Calculated properties

- Mg4IrZn (I4/m), Ag_Ir defect, sublattice concentration 1/10: mBEEF (remark: doubtful: it includes the strain energy of another functional's geometry) substitutional energy 0.90 eV
- delafossite AgAlO2 (R-3m), Cu_Al defect, sublattice concentration 1/7: WC (remark: doubtful: it includes the strain energy of another functional's geometry) substitutional energy 6.74 eV
- Sc3ZnAl3Ge2 (P31m), Ga_Ge defect, sublattice concentration 1/6: GGA-PBEsol substitutional energy 0.33 eV
- Hf4CuP (P4/mcc), Zn substituting for Cu, 1 in 4: SevenNet-0 (machine-learned potential) substitutional energy -0.20 eV
- CaZn3Ga (I4mm), Li substituting for Ga, 1 in 5: PET-MAD-S 1.6 (machine-learned potential) substitutional energy 0.85 eV
- RbCdCrCl6 (P312), Mn substituting for Cr, 1 in 6: PET-OMat-S (machine-learned potential) substitutional energy 0.64 eV
- Ti4N3 (Cmmm), Sn_Ti defect (5-fold site), sublattice concentration 1/16: BEEF-vdW (remark: doubtful: it includes the strain energy of another functional's geometry) substitutional energy 5.74 eV
- Y5Co2Pt (Fmmm), Zn substituting for Co, 1 in 8: optPBE-vdW (remark: doubtful: it includes the strain energy of another functional's geometry) substitutional energy 0.29 eV